Computed values

Within DD-RSH-CAM, a Re dopant on an Al site in Al7ScN8 (Cm) (an ordered alloy, on the 2a site with 4 N neighbours at a mean 1.91 Å) is found to have a Re–N nearest-neighbour bond length for charge +4 of 1.79 Å, a distance of the Re atom from the lattice site, charge +4 of 0.04 Å, a Re–N nearest-neighbour bond length for charge +3 of 1.84 Å, a distance of the Re atom from the lattice site, charge +3 of 0.10 Å, a Re–N nearest-neighbour bond length for charge +2 of 1.88 Å and a distance of the Re atom from the lattice site, charge +2 of 0.25 Å.